Within HSE06, RhGeO4 (space group Cmmm) is found to have a theoretical band gap of 0.00 eV.
Within HSE06, ordered SrNiRuSi1.5Ge0.5 (space group C2, No. 5) (+0.75% (001) biaxial strain) is found to have a density of states within about 0.2 eV of the Fermi level of 0.243 states/eV per atom, an energy relative to the unstrained cell of 1.196 meV/atom and a mean in-plane stress, positive in tension of 1.392 GPa.
ScAl2N3 (space group Imm2, No. 44) was studied in PBEsol, where its volume equals 11.6 Å³/atom.
TiNb2Pt (space group Ama2, No. 40) was studied in PBEsol, where its bulk modulus equals 210 GPa.